* β-Si3N4 [P63/m], Mg on Si's site next to Ti on Si's site, charge -1, spin 1/2, about C1 symmetry, nucleus: Ti with 4 N at 1.77 to 1.91 Å, part of the defect, 4.59 Å from the atom with the most spin: HSE06 (remark: transition-metal guests' couplings missed their lab check) ⁴⁷Ti principal hyperfine coupling constant (smallest in magnitude) 0.03 MHz, ⁴⁷Ti hyperfine matrix eigenvalue with the second-largest absolute value 0.11 MHz, ⁴⁷Ti hyperfine matrix eigenvalue with the largest absolute value 0.14 MHz, core correction A_1c to the isotropic ⁴⁷Ti HFCC -0.05 MHz
* cubic diamond (C), substitutional Ti dopant (Ti(C)), charge +1, spin 1/2, about C1 symmetry, nucleus: Ti with 12 C at 1.81 to 2.61 Å, part of the defect and with the most spin: HSE06 (remark: transition-metal guests' couplings missed their lab check; much of the isotropic part may be the PAW potential's error; the orbital term is left out, and may be large) ⁴⁷Ti principal hyperfine coupling constant (smallest in magnitude) 3.22 MHz, ⁴⁷Ti hyperfine matrix eigenvalue with the second-largest absolute value -12.3 MHz, ⁴⁷Ti hyperfine matrix eigenvalue with the largest absolute value 17.0 MHz, core correction A_1c to the isotropic ⁴⁷Ti HFCC 11.8 MHz